Computed values

0.5 ML O(3-fold hollow)/Mo(110)-(2×1), surface Mo atom (bonded to O and 10 Mo, and to 2 O of the adsorbate; 1.0 Å below the adsorbate-free surface's top heavy atom) beside reacted 2,2,6,6-tetramethyl-3,5-heptanedione (enol) (split into C11H19O2 (on Mo) and H (on O)), coverage 0.55 per nm² | r2SCAN ΔSCF on r2SCAN+rVV10 geometries (remark: its lab check passed, but had no case like this; other products may be lower) | core-level Mo 3d5/2 binding energy (from the Fermi level, calibrated to one measured line): 228.41 eV | core-level Mo 3d5/2 binding-energy shift (relative to the substrate's own line): 0.51 eV | initial-state part of the Mo 3d5/2 shift (relative to the substrate's own line): 0.62 eV | final-state (screening) part of the Mo 3d5/2 shift (relative to the substrate's own line): -0.11 eV